Relaxed structures from a DFT study of Re on Si's site at the Frank partial of interstitial type in Si (Fd-3m)

They can include metastable forms and reference structures, such as a clean host or a free molecule. Learned potentials proposed many of the starting structures, and made any amorphous part.

The defect in the dipole's cell (ReSi623, net moment 1 μB), relaxed in r2SCAN:
624
Lattice="20.0514 -20.3168 -0.0005 20.2121 20.3168 -0.0013 0 0 15.3992" pbc="T T T"
Si 25.358 -12.39 0.02
Si 18.65 -9.76 0.016
Si 14.113 -9.167 -0.001
Si 20.898 -9.009 0.038
Si 14.132 -6.775 0.044
Si 25.558 6.786 0.04
Si 18.796 9.021 0.039
Si 25.575 9.179 0
Si 21.044 9.771 0.017
Si 14.336 12.402 0.021
Si 25.375 -10.047 0.06
Si 27.659 -9.517 0.105
Si 27.654 -7.134 0.122
Si 20.921 -6.658 0.083
Si 29.917 -6.551 0.133
Si 23.2 -5.969 0.104
Si 16.366 -5.9 0.075
Si 23.242 -3.593 0.143
Si 16.38 -3.519 0.123
Si 11.798 -2.813 0.122
Si 18.658 -2.739 0.133
Si 21.033 2.75 0.13
Si 27.893 2.825 0.118
Si 23.311 3.531 0.118
Si 16.45 3.605 0.142
Si 23.324 5.912 0.066
Si 16.493 5.981 0.102
Si 9.777 6.564 0.133
Si 18.771 6.67 0.08
Si 12.041 7.146 0.121
Si 12.039 9.528 0.105
Si 14.322 10.059 0.06
Si 29.935 -4.154 0.177
Si 25.529 -2.884 0.169
Si 18.708 -0.366 0.196
Si 20.983 0.378 0.195
Si 14.164 2.896 0.171
Si 9.758 4.166 0.178
Si 25.518 -0.462 0.281
Si 14.173 0.474 0.285
Si 11.913 -0.295 0.427
Si 27.778 0.307 0.425
Si 8.302 -1.339 1.472
Si 31.39 1.351 1.469
Si 6.015 -1.136 1.596
Si 33.678 1.147 1.593
Si 19.749 -19.149 1.743
Si 35.847 -1.945 1.734
Si 33.737 -1.114 1.651
Si 5.956 1.125 1.653
Si 3.846 1.956 1.735
Si 37.814 1.979 1.727
Si 22.09 18.349 1.728
Si 19.943 19.158 1.744
Si 17.562 -15.996 1.83
Si 19.757 -15.205 1.847
Si 6.386 -4.769 1.839
Si 8.503 -3.636 1.839
Si 31.188 3.647 1.835
Si 33.305 4.78 1.835
Si 22.131 16.007 1.833
Si 24.119 -16.061 1.865
Si 26.443 -13.25 1.944
Si 13.077 -13.211 1.863
Si 19.754 -12.874 1.892
Si 15.26 -12.235 1.883
Si 21.988 -12.143 1.918
Si 15.268 -9.878 1.922
Si 10.8 -9.577 1.885
Si 17.496 -9.022 1.94
Si 10.853 -7.198 1.887
Si 33.33 -4.729 1.896
Si 35.626 -4.244 1.866
Si 6.363 4.741 1.896
Si 28.835 7.209 1.883
Si 22.192 9.031 1.945
Si 28.879 9.588 1.886
Si 24.419 9.888 1.923
Si 17.705 12.156 1.918
Si 24.429 12.245 1.885
Si 19.939 12.884 1.895
Si 26.612 13.222 1.864
Si 13.251 13.262 1.945
Si 19.937 15.216 1.851
Si 28.741 -10.437 2.033
Si 22.011 -9.808 1.959
Si 24.286 -9.181 1.986
Si 30.999 -7.488 2.042
Si 24.306 -6.817 2.025
Si 17.517 -6.661 1.996
Si 26.586 -6.198 2.05
Si 12.976 -6.034 1.972
Si 19.779 -5.883 2.012
Si 12.966 -3.597 2.037
Si 24.465 2.748 2.05
Si 26.725 3.608 2.033
Si 19.913 5.893 2.008
Si 26.715 6.045 1.968
Si 13.107 6.21 2.049
Si 22.175 6.669 1.987
Si 15.387 6.829 2.023
Si 8.695 7.5 2.042
Si 15.409 9.192 1.987
Si 17.684 9.82 1.961
Si 10.955 10.449 2.033
Si 26.623 -3.791 2.085
Si 19.811 -3.519 2.053
Si 28.901 -3.146 2.137
Si 22.099 -2.788 2.071
Si 15.227 -2.741 2.057
Si 22.123 -0.411 2.127
Si 17.569 0.421 2.128
Si 17.593 2.798 2.07
Si 10.792 3.158 2.138
Si 19.881 3.529 2.051
Si 13.07 3.803 2.086
Si 15.303 -0.343 2.182
Si 24.389 0.352 2.178
Si 28.814 -0.707 2.424
Si 10.878 0.719 2.426
Si 8.827 -0.069 3.334
Si 30.865 0.081 3.331
Si 5.038 -1.928 3.543
Si 34.654 1.938 3.54
Si 32.537 -1.585 3.571
Si 2.884 -1.16 3.644
Si 36.809 1.17 3.641
Si 7.155 1.596 3.574
Si 20.762 -18.347 3.672
Si 36.845 -1.143 3.658
Si 2.849 1.153 3.659
Si 18.931 18.355 3.675
Si 20.835 -16.007 3.764
Si 23.05 -15.263 3.792
Si 16.465 -15.23 3.76
Si 16.428 -12.909 3.803
Si 23.079 -12.95 3.839
Si 18.642 -12.107 3.82
Si 11.942 -10.237 3.81
Si 14.098 -9.169 3.842
Si 9.705 -6.543 3.802
Si 5.183 -4.217 3.755
Si 9.727 -4.152 3.787
Si 32.247 -3.871 3.817
Si 7.446 3.882 3.818
Si 29.964 4.163 3.784
Si 34.509 4.227 3.75
Si 29.983 6.554 3.798
Si 32.116 7.716 3.79
Si 27.736 10.247 3.813
Si 21.05 12.112 3.824
Si 27.782 12.612 3.794
Si 23.262 12.92 3.806
Si 16.614 12.96 3.84
Si 23.226 15.241 3.764
Si 16.644 15.274 3.795
Si 18.86 16.013 3.771
Si 25.359 -12.391 3.87
Si 25.375 -10.048 3.908
Si 18.655 -9.769 3.854
Si 20.896 -9.009 3.884
Si 14.131 -6.778 3.894
Si 20.92 -6.659 3.933
Si 16.368 -5.91 3.929
Si 23.325 5.911 3.916
Si 18.772 6.67 3.929
Si 25.559 6.786 3.89
Si 18.796 9.021 3.889
Si 25.576 9.179 3.85
Si 21.044 9.771 3.867
Si 14.321 10.059 3.909
Si 14.335 12.402 3.87
Si 27.659 -9.517 3.954
Si 27.652 -7.134 3.972
Si 29.916 -6.552 3.983
Si 23.199 -5.971 3.954
Si 29.935 -4.155 4.027
Si 23.242 -3.594 3.993
Si 16.383 -3.525 3.976
Si 25.528 -2.885 4.019
Si 11.798 -2.813 3.971
Si 18.659 -2.74 3.983
Si 18.708 -0.367 4.045
Si 20.983 0.377 4.044
Si 21.033 2.749 3.979
Si 27.893 2.825 3.968
Si 14.164 2.895 4.019
Si 23.311 3.531 3.968
Si 16.45 3.605 3.992
Si 9.758 4.166 4.027
Si 16.493 5.981 3.951
Si 9.777 6.564 3.983
Si 12.04 7.146 3.971
Si 12.037 9.528 3.954
Si 25.518 -0.462 4.131
Si 14.174 0.473 4.133
Si 11.914 -0.295 4.277
Si 27.778 0.307 4.275
Si 8.302 -1.339 5.322
Si 31.39 1.351 5.318
Si 6.014 -1.136 5.446
Si 33.677 1.146 5.442
Si 33.737 -1.115 5.501
Si 5.955 1.126 5.504
Si 19.75 -19.146 5.595
Si 35.847 -1.945 5.584
Si 3.845 1.957 5.585
Si 37.814 1.979 5.576
Si 22.09 18.349 5.579
Si 19.943 19.159 5.595
Si 24.119 -16.06 5.716
Si 17.561 -15.997 5.678
Si 19.758 -15.213 5.691
Si 13.075 -13.211 5.712
Si 19.755 -12.883 5.736
Si 15.255 -12.233 5.728
Si 10.802 -9.577 5.737
Si 10.853 -7.198 5.737
Si 6.386 -4.769 5.689
Si 33.33 -4.729 5.745
Si 35.626 -4.244 5.716
Si 8.504 -3.636 5.689
Si 31.187 3.647 5.685
Si 6.363 4.741 5.746
Si 33.304 4.779 5.685
Si 28.836 7.209 5.734
Si 28.881 9.588 5.737
Si 24.429 12.245 5.735
Si 19.939 12.884 5.745
Si 26.612 13.222 5.714
Si 19.937 15.216 5.701
Si 22.131 16.008 5.683
Si 26.443 -13.25 5.794
Si 21.987 -12.15 5.766
Si 15.255 -9.878 5.763
Si 22.012 -9.818 5.794
Si 24.289 -9.182 5.836
Si 17.497 -9.03 5.786
Si 12.975 -6.034 5.822
Si 26.715 6.045 5.818
Si 22.175 6.669 5.837
Si 22.192 9.031 5.795
Si 15.408 9.192 5.836
Si 17.683 9.82 5.811
Si 24.42 9.888 5.773
Si 17.704 12.156 5.768
Si 13.251 13.262 5.794
Si 28.74 -10.437 5.883
Si 30.999 -7.488 5.892
Si 24.303 -6.819 5.877
Si 17.528 -6.655 5.862
Si 26.584 -6.2 5.901
Si 19.785 -5.882 5.864
Si 26.622 -3.792 5.935
Si 12.966 -3.596 5.886
Si 19.812 -3.519 5.903
Si 22.099 -2.787 5.922
Si 15.226 -2.737 5.904
Si 24.466 2.748 5.9
Si 17.593 2.798 5.92
Si 19.881 3.53 5.9
Si 26.726 3.608 5.883
Si 13.07 3.802 5.935
Si 19.913 5.893 5.857
Si 13.107 6.21 5.899
Si 15.386 6.829 5.873
Si 8.694 7.5 5.892
Si 10.954 10.449 5.882
Si 28.9 -3.147 5.986
Si 22.124 -0.411 5.977
Si 15.303 -0.341 6.03
Si 17.569 0.422 5.977
Si 24.389 0.352 6.028
Si 10.792 3.158 5.987
Si 28.814 -0.708 6.274
Si 10.878 0.719 6.276
Si 8.828 -0.069 7.184
Si 30.865 0.08 7.181
Si 5.037 -1.926 7.393
Si 32.537 -1.585 7.421
Si 7.155 1.597 7.423
Si 34.653 1.936 7.389
Si 20.761 -18.34 7.524
Si 2.883 -1.157 7.494
Si 36.846 -1.142 7.508
Si 2.846 1.156 7.51
Si 36.809 1.171 7.491
Si 18.932 18.355 7.525
Si 20.832 -15.997 7.617
Si 23.049 -15.26 7.643
Si 16.461 -15.235 7.608
Si 5.182 -4.216 7.604
Si 9.727 -4.152 7.637
Si 29.964 4.164 7.634
Si 34.505 4.225 7.6
Si 29.985 6.555 7.649
Si 32.119 7.718 7.641
Si 27.783 12.612 7.644
Si 23.226 15.242 7.613
Si 16.644 15.274 7.644
Si 18.86 16.013 7.621
Si 16.411 -12.911 7.651
Si 23.079 -12.947 7.689
Si 25.359 -12.39 7.72
Si 18.633 -12.103 7.669
Si 11.948 -10.234 7.663
Re 18.644 -9.75 7.73
Si 14.106 -9.165 7.694
Si 20.909 -9.011 7.729
Si 14.132 -6.774 7.743
Si 9.705 -6.542 7.652
Si 32.247 -3.871 7.667
Si 7.446 3.882 7.668
Si 25.559 6.786 7.74
Si 18.796 9.021 7.738
Si 25.577 9.179 7.701
Si 21.044 9.771 7.717
Si 27.737 10.247 7.664
Si 21.05 12.112 7.674
Si 14.335 12.402 7.72
Si 23.262 12.92 7.656
Si 16.614 12.96 7.69
Si 25.373 -10.047 7.761
Si 27.657 -9.517 7.804
Si 27.653 -7.134 7.821
Si 20.918 -6.65 7.789
Si 29.917 -6.552 7.832
Si 23.202 -5.968 7.808
Si 16.365 -5.899 7.78
Si 23.243 -3.591 7.844
Si 16.38 -3.52 7.823
Si 11.798 -2.813 7.821
Si 18.658 -2.739 7.832
Si 21.033 2.75 7.829
Si 27.893 2.825 7.818
Si 23.311 3.531 7.818
Si 16.45 3.605 7.841
Si 23.325 5.912 7.766
Si 16.493 5.981 7.801
Si 9.777 6.564 7.833
Si 18.772 6.67 7.779
Si 12.04 7.146 7.82
Si 12.037 9.528 7.804
Si 14.321 10.059 7.759
Si 29.935 -4.154 7.876
Si 25.53 -2.883 7.87
Si 18.708 -0.367 7.895
Si 20.984 0.378 7.894
Si 14.164 2.896 7.869
Si 9.758 4.166 7.877
Si 25.519 -0.461 7.98
Si 14.174 0.474 7.982
Si 11.914 -0.295 8.126
Si 27.778 0.307 8.125
Si 8.302 -1.339 9.171
Si 31.39 1.351 9.168
Si 6.014 -1.135 9.296
Si 33.678 1.147 9.293
Si 19.749 -19.145 9.444
Si 35.847 -1.944 9.434
Si 33.737 -1.114 9.351
Si 5.956 1.126 9.353
Si 3.846 1.958 9.435
Si 37.815 1.984 9.425
Si 22.09 18.35 9.428
Si 19.943 19.16 9.445
Si 17.561 -15.99 9.529
Si 19.755 -15.192 9.543
Si 6.386 -4.768 9.539
Si 8.504 -3.635 9.539
Si 31.187 3.647 9.535
Si 33.304 4.779 9.535
Si 22.131 16.008 9.532
Si 24.119 -16.059 9.566
Si 13.075 -13.212 9.564
Si 26.443 -13.249 9.645
Si 19.763 -12.853 9.605
Si 15.256 -12.237 9.585
Si 21.997 -12.135 9.617
Si 15.248 -9.884 9.615
Si 10.804 -9.576 9.588
Si 10.854 -7.197 9.587
Si 33.33 -4.729 9.596
Si 35.626 -4.244 9.566
Si 6.363 4.742 9.597
Si 28.837 7.21 9.584
Si 22.192 9.031 9.645
Si 28.883 9.589 9.588
Si 24.42 9.888 9.623
Si 17.704 12.156 9.618
Si 24.429 12.245 9.585
Si 19.939 12.885 9.595
Si 26.612 13.223 9.564
Si 13.251 13.262 9.644
Si 19.937 15.216 9.551
Si 28.741 -10.437 9.733
Si 22.026 -9.8 9.663
Si 24.301 -9.179 9.695
Si 17.477 -9.016 9.658
Si 31 -7.488 9.742
Si 24.309 -6.816 9.727
Si 17.511 -6.645 9.706
Si 26.589 -6.197 9.75
Si 12.975 -6.032 9.671
Si 19.775 -5.878 9.716
Si 12.966 -3.595 9.736
Si 24.466 2.749 9.75
Si 26.726 3.608 9.733
Si 19.913 5.894 9.707
Si 26.716 6.046 9.668
Si 13.107 6.21 9.749
Si 22.175 6.669 9.687
Si 15.386 6.829 9.722
Si 8.695 7.5 9.742
Si 15.408 9.192 9.686
Si 17.683 9.82 9.66
Si 10.955 10.449 9.732
Si 26.624 -3.79 9.785
Si 19.811 -3.517 9.754
Si 28.902 -3.145 9.836
Si 22.099 -2.786 9.771
Si 15.226 -2.734 9.754
Si 22.124 -0.409 9.827
Si 17.569 0.422 9.827
Si 17.593 2.799 9.769
Si 10.792 3.158 9.837
Si 19.881 3.53 9.75
Si 13.07 3.802 9.785
Si 15.302 -0.339 9.88
Si 24.39 0.353 9.878
Si 28.815 -0.707 10.124
Si 10.878 0.719 10.126
Si 8.828 -0.069 11.034
Si 30.866 0.081 11.031
Si 5.037 -1.926 11.242
Si 34.655 1.94 11.239
Si 32.538 -1.585 11.271
Si 2.882 -1.156 11.344
Si 36.81 1.173 11.34
Si 7.156 1.597 11.273
Si 20.76 -18.337 11.372
Si 36.846 -1.141 11.357
Si 2.846 1.158 11.359
Si 34.51 4.23 11.45
Si 18.932 18.356 11.374
Si 20.831 -15.992 11.467
Si 23.049 -15.259 11.493
Si 16.466 -15.227 11.461
Si 16.429 -12.905 11.504
Si 23.081 -12.945 11.539
Si 18.64 -12.093 11.526
Si 11.948 -10.235 11.515
Si 9.705 -6.542 11.502
Si 5.182 -4.215 11.454
Si 9.727 -4.151 11.487
Si 32.248 -3.87 11.517
Si 7.446 3.882 11.518
Si 29.964 4.164 11.484
Si 29.984 6.554 11.499
Si 32.118 7.717 11.493
Si 27.736 10.247 11.514
Si 21.05 12.112 11.524
Si 27.783 12.612 11.494
Si 23.262 12.92 11.505
Si 16.614 12.96 11.54
Si 23.226 15.242 11.463
Si 16.644 15.274 11.494
Si 18.86 16.013 11.471
Si 25.361 -12.389 11.571
Si 25.382 -10.046 11.615
Si 18.658 -9.756 11.573
Si 14.107 -9.164 11.553
Si 20.903 -9.006 11.587
Si 14.132 -6.771 11.594
Si 20.922 -6.656 11.633
Si 16.361 -5.885 11.631
Si 23.325 5.912 11.616
Si 18.771 6.67 11.629
Si 25.559 6.786 11.59
Si 18.796 9.021 11.588
Si 25.576 9.179 11.551
Si 21.044 9.771 11.566
Si 14.321 10.059 11.609
Si 14.335 12.402 11.57
Si 27.664 -9.516 11.657
Si 27.655 -7.133 11.672
Si 29.918 -6.551 11.682
Si 23.2 -5.968 11.654
Si 29.936 -4.154 11.726
Si 23.243 -3.592 11.693
Si 16.377 -3.509 11.677
Si 25.529 -2.883 11.719
Si 11.798 -2.813 11.671
Si 18.658 -2.735 11.682
Si 18.708 -0.364 11.745
Si 20.984 0.379 11.744
Si 21.034 2.751 11.679
Si 27.893 2.825 11.668
Si 14.164 2.896 11.719
Si 23.311 3.531 11.667
Si 16.45 3.605 11.692
Si 9.758 4.167 11.727
Si 16.493 5.981 11.651
Si 9.777 6.564 11.683
Si 12.04 7.146 11.67
Si 12.037 9.528 11.654
Si 25.519 -0.461 11.83
Si 14.174 0.475 11.833
Si 11.914 -0.295 11.976
Si 27.778 0.307 11.975
Si 8.302 -1.339 13.021
Si 31.391 1.352 13.018
Si 6.015 -1.136 13.145
Si 33.679 1.148 13.142
Si 33.738 -1.113 13.201
Si 5.955 1.126 13.203
Si 19.749 -19.144 13.293
Si 35.847 -1.943 13.283
Si 3.846 1.957 13.285
Si 37.814 1.981 13.276
Si 22.09 18.35 13.278
Si 19.944 19.161 13.294
Si 24.118 -16.06 13.415
Si 17.561 -15.994 13.38
Si 19.756 -15.201 13.398
Si 13.078 -13.209 13.413
Si 19.753 -12.87 13.443
Si 15.262 -12.232 13.433
Si 10.804 -9.576 13.44
Si 10.853 -7.197 13.437
Si 6.385 -4.768 13.388
Si 33.331 -4.729 13.445
Si 35.626 -4.244 13.416
Si 8.503 -3.635 13.389
Si 31.188 3.648 13.385
Si 6.363 4.741 13.446
Si 33.306 4.781 13.385
Si 28.836 7.209 13.434
Si 28.882 9.589 13.438
Si 24.429 12.245 13.434
Si 19.939 12.884 13.445
Si 26.612 13.223 13.414
Si 19.937 15.216 13.4
Si 22.131 16.008 13.382
Si 26.444 -13.25 13.495
Si 21.988 -12.142 13.466
Si 15.272 -9.874 13.47
Si 22.012 -9.806 13.509
Si 24.288 -9.18 13.538
Si 17.5 -9.014 13.498
Si 17.517 -6.653 13.544
Si 12.974 -6.033 13.522
Si 26.715 6.045 13.518
Si 22.175 6.669 13.537
Si 22.191 9.031 13.494
Si 15.408 9.192 13.536
Si 17.683 9.82 13.51
Si 24.419 9.888 13.472
Si 17.704 12.155 13.468
Si 13.252 13.262 13.494
Si 28.744 -10.437 13.584
Si 31 -7.488 13.592
Si 24.307 -6.817 13.574
Si 26.587 -6.198 13.599
Si 19.78 -5.88 13.561
Si 26.623 -3.79 13.634
Si 12.965 -3.595 13.587
Si 19.811 -3.517 13.603
Si 22.099 -2.786 13.62
Si 15.224 -2.731 13.607
Si 24.466 2.749 13.599
Si 17.593 2.799 13.62
Si 19.881 3.53 13.6
Si 26.726 3.608 13.583
Si 13.07 3.802 13.635
Si 19.913 5.894 13.557
Si 13.107 6.21 13.599
Si 15.387 6.829 13.572
Si 8.695 7.5 13.593
Si 10.957 10.449 13.583
Si 28.901 -3.145 13.686
Si 22.123 -0.41 13.676
Si 15.302 -0.337 13.732
Si 17.568 0.423 13.678
Si 24.389 0.353 13.728
Si 10.792 3.158 13.687
Si 28.814 -0.707 13.974
Si 10.878 0.719 13.976
Si 8.828 -0.069 14.884
Si 30.866 0.081 14.88
Si 5.038 -1.927 15.092
Si 32.537 -1.584 15.12
Si 7.156 1.596 15.123
Si 34.655 1.94 15.089
Si 20.762 -18.343 15.223
Si 2.883 -1.159 15.193
Si 36.846 -1.142 15.208
Si 2.847 1.154 15.209
Si 36.809 1.171 15.19
Si 18.932 18.355 15.223
Si 20.833 -16.001 15.317
Si 23.049 -15.261 15.343
Si 16.466 -15.228 15.311
Si 5.182 -4.216 15.304
Si 9.726 -4.152 15.337
Si 29.964 4.164 15.333
Si 34.51 4.229 15.3
Si 29.985 6.554 15.348
Si 32.119 7.717 15.341
Si 27.782 12.612 15.343
Si 23.226 15.241 15.313
Si 16.644 15.274 15.344
Si 18.861 16.013 15.32
Si 16.429 -12.907 15.353
Si 23.078 -12.947 15.388
Si 18.642 -12.099 15.372
Si 11.951 -10.236 15.363
Si 9.704 -6.542 15.352
Si 32.247 -3.87 15.367
Si 7.446 3.882 15.368
Si 27.734 10.247 15.362
Si 21.049 12.112 15.374
Si 23.262 12.92 15.355
Si 16.615 12.96 15.39
